Computed values

formula & symmetry & system & functional & surface energy [J/m2] \\
\hline
(100) RuNbO$_{4}$ surface & No. 113 & film thickness 9.6 Å & MACE-MPA-0 (machine-learned potential) & 0.99 \\